Calculated properties

At the DFT-PBEsol level, the (110) surface of V2FeNiSn2 in I-42d (8.1 Å film) (remark: doubtful) shows a surface formation energy of 2.1 J/m². According to r2SCAN+D3(BJ), the (110) monoclinic Pd3Se4 surface in C2/m, monoclinic (10.9 Å slab) has a surface formation energy of 0.7 J/m². At the DFT-PBEsol level, the (10-10) surface of CaAs in P-62m (4.5 Å film) shows a surface formation energy of 0.9 J/m². According to DFT-r2SCAN, the (110) tetragonal HfTa4Ir5 surface in P4/mmm, tetragonal (4.1 Å slab) has a surface formation energy of 2.7 J/m².